Simulation summary

crystal  symmetry  case  functional  result
B3 magnesium telluride  -  bismuth-on-magnesium substitution, 1 in 16  r²SCAN  lattice constant a 6.512 Å; mean distance from the doped site to its 4 nearest neighbours 3.116 Å; change in volume per atom 2.169 %
PtHfS$_{2}$Se$_{2}$  P$\bar{3}$m1  -  r²SCAN+rVV10  lattice constant a 3.663 Å; lattice constant c 11.56 Å
YSc7N8  Pmmm  Al substituting for Sc (site 3 of 4), 1 in 14  r²SCAN  lattice constant a 3.200 Å; lattice constant b 4.539 Å; lattice constant c 12.84 Å; mean distance from the doped site to its 6 nearest neighbours 2.226 Å; change in volume per atom -1.306 %
Li$_{3}$TaO$_{4}$ (lithium orthotantalate)  P2/c  -  PBEsol  lattice constant a 5.105 Å; lattice constant b 6.021 Å; lattice constant c 5.102 Å
rock-salt neptunium arsenide  -  germanium-on-arsenic substitution, 1 in 16  PBEsol  lattice constant a 5.719 Å; mean distance from the doped site to its 6 nearest neighbours 2.867 Å; change in volume per atom -0.076 %
V$_{2}$MgO$_{4}$  I4$_{1}$/amd  iron-on-vanadium substitution, 1 in 8  r²SCAN  lattice constant a 5.903 Å; lattice constant c 8.500 Å; mean distance from the doped site to its 6 nearest neighbours 2.046 Å; change in volume per atom 0.650 %
Al$_{6}$Cu$_{3}$NiCo$_{2}$  Cm  -  PBEsol  lattice constant a 8.177 Å; lattice constant b 5.763 Å; lattice constant c 6.486 Å
SnAu$_{4}$Ca$_{3}$  R$\bar{3}$m  -  r²SCAN  lattice constant a 5.025 Å; lattice constant c 24.78 Å
Cu$_{5}$Ni$_{2}$Co  R3m  -  r²SCAN  lattice constant a 2.494 Å; lattice constant c 49.47 Å; density 9.238 g/cm³; mean distance to the nearest neighbour 2.484 Å; shortest distance between two atoms 2.460 Å
Al2SiO5  Pnnm  H substituting for O (site 4 of 4), 1 in 20  HSE06  lattice constant a 7.879 Å; lattice constant b 7.914 Å; lattice constant c 5.493 Å; mean distance from the doped site to its 2 nearest neighbours 1.816 Å; change in volume per atom 0.164 %
ZrTaCSn  P$\bar{3}$m1  oxygen-on-carbon substitution (next to 6 Zr), 1 in 8  r²SCAN  lattice constant a 3.310 Å; lattice constant c 14.10 Å; mean distance from the doped site to its 6 nearest neighbours 2.324 Å; change in volume per atom -0.659 %
Zr$_{2}$Hf$_{2}$S$_{7}$Se  P3m1  -  r²SCAN+D3(BJ)  lattice constant a 3.667 Å; lattice constant c 23.59 Å
nickel orthosilicate spinel  -  iron-on-nickel substitution, 1 in 8  HSE06  lattice constant a 8.070 Å; mean distance from the doped site to its 6 nearest neighbours 2.102 Å; change in volume per atom 0.872 %
TiTaNb  P3m1  Sc substituting for Ti, 1 in 9  r²SCAN  lattice constant a 4.655 Å; lattice constant c 2.859 Å; mean distance from the doped site to its 14 nearest neighbours 3.073 Å; change in volume per atom 1.101 %
fergusonite yttrium niobate  -  silicon-on-niobium substitution, 1 in 4  r²SCAN  lattice constant a 7.129 Å; lattice constant b 11.02 Å; lattice constant c 5.047 Å; mean distance from the doped site to its 4 nearest neighbours 1.659 Å; change in volume per atom -1.525 %
YNiO$_{3}$ (yttrium nickelate)  R$\bar{3}$c  -  r²SCAN  lattice constant a 5.380 Å; lattice constant c 12.45 Å